Computed values

Compound	System	Method	Remark	O-Hf bond distance [angstrom]	Oxygen–hafnium bond distance to the adsorbate [angstrom]
hydroxylated (-111) surface of monoclinic HfO2 with 2.3 terminal and 2.3 bridging OH groups per nm²	surface O atom (bonded to Hf, and to Hf of the adsorbate; level with the adsorbate-free surface's top heavy atom) beside the adsorbed product of the step O-H* + O-HfI3* → (O)2HfI2* + HI (earlier: HfI4 binds at O-H and loses I as HI), coverage = 0.76/nm2	r2SCAN+rVV10	the product may have lower forms	2.02	1.88